Computed values

Calculations on Ru diffusion along the coincidence interface of Cu(111) with Ru(0001) (matched at 13:12 surface cells, rotated by 16.1°, Ru strained by -2.7% and -2.7%) with PBEsol (remark: the same calculation in r2SCAN missed its lab check; an idealized interface) yield a migration barrier of the Ru_Cu–V_Cu complex in the [-101] direction of 0.97 eV and a migration barrier of the Ru_Cu–V_Cu complex in the [1-21] direction of 0.97 eV.